## amorphous InGaZnO4 of low density (5.53 g/cm³), O atom (bonded to 2 In and 1 Ga at 1.84 to 2.12 Å), defect-free, quenched sample 5
r2SCAN results
remark: such values missed their lab check; a learned potential made the glass
¹⁷O quadrupole coupling constant (C_Q): 4.91 MHz
quadrupolar asymmetry parameter η_Q: 0.53

## alpha-quartz SiO2 (P3221), Au on Si's site, net spin 1 μB at charge 0 and 0 μB at charge -1
HSE06 + one-dimensional multiphonon theory results
remark: the carrier changes its orbital on the way; from an extrapolated curve; other routes probably dominate; depends on where the coupling is taken; such values missed their lab check badly, and real capture can be far faster
hole capture cross section by direct multiphonon emission at 300 K for the defect in charge state -1: 3.1e-16 cm²
hole capture cross section by direct multiphonon emission at 150 K for the defect in charge state -1: 2.6e-16 cm²
hole capture cross section by direct multiphonon emission at 450 K for the defect in charge state -1: 5.2e-16 cm²
direct multiphonon rate coefficient for hole capture at T = 300 K into the defect with initial charge q = -1: 1.7e-09 cm³/s
apparent activation energy E_σ for hole capture at charge -1, from the cross-section near 300 K: 0.02 eV

## Si(111):H with one H bonded to each outermost Si, reaction Si-H* + HfCl4 → Si-HfCl3* + HCl (ligand exchange on a hydrogen-ended surface), 1.15 nm² slab cell
r²SCAN+rVV10 results
remark: not checked against measurements
activation energy with respect to the adsorbed reactant: 2.05 eV
E_TS − E(separated reactants): 1.70 eV
E_a,rev (from adsorbed products): 0.35 eV
ΔE‡_overall, largest rise from any state to a subsequent one, desorption step included: 2.05 eV

## amorphous In-Ga-Zn-O (In:Ga:Zn = 2:1:2), O atom (bonded to 3 In; 2.98 Å from the defect) at interstitial H (charge -1; as H on metal; nearest metals Zn at 1.8 Å, In at 1.8 Å, Zn at 3.0 Å, Ga at 3.0 Å and In at 3.0 Å)
r2SCAN results
remark: not checked against measurements; a learned potential made the glass; usually not the lowest form at this charge; includes a lasting rearrangement of the glass; without the cell's charged background, about 0.2 eV higher per unit of positive charge; with the core hole its sign may differ
O 1s binding energy shift without final-state effects, relative to the O average in the defect-free film: -0.64 eV
defect-induced initial-state shift in the O 1s binding energy of the same atom: -0.26 eV

## surface reaction cyclo[CH2CHCHCHCH2CHCHCH]* → cyclo[CH2CHCHCHCHCHCHCH]* + H* on a θ-CuAl2(001) surface terminated by Al
harmonic transition-state theory on RPBE//rev-vdW-DF2 results
log10 of the forward rate coefficient in s⁻¹ at 200 °C: 2.6
log10 of the forward rate coefficient in s⁻¹ at 300 °C: 4.6
log10 of the forward rate coefficient in s⁻¹ at 400 °C: 5.9
log10 k_b (s⁻¹ per site, unit coverages) at 300 °C: 7.1

## the reaction CH2C(O)O* → CHC(O)O* + H* on Ru(10-11)
r²SCAN+rVV10//rev-vdW-DF2 results
remark: not checked against measurements
energy change of the surface reaction, each species adsorbed on its own: 0.12 eV

## amorphous HfO2 film surface with an areal OH density of 6.7/nm², reaction C6H6N* + H2 → aniline + H* at a full inhibitor layer of aniline (bound by aniline + OH* → C6H6N* + H2O; 4.2 per nm²), lateral cell area: 1.19 nm²
HSE06-D3(BJ)//r²SCAN+rVV10 results
remark: r2SCAN+rVV10 missed its lab check on layers' densities and losses; one patch of a glass that a learned potential made
ΔE_r for forming the adsorbed products from the non-interacting reactants: 0.85 eV
reaction energy from the separated reactants to the separated products: 1.59 eV
reaction energy for desorption of the gaseous product: 0.74 eV

## the gas-phase ion-pair formation e⁻ + Ta(NtBu)(NH2) → Ta(NH2)⁻ + NtBu⁺ (rearranged) + e⁻
PBE0-D3(BJ)//ωB97X-D3(BJ) results
remark: not checked against measurements
0 K thermochemical limit for the reaction: 11.44 eV